Simulation summary

Calculations on ZnNiGaO₄ (C2/c, #15) with r2SCAN+U and HSE06 yield a total (electronic + ionic) dielectric constant of 10.1.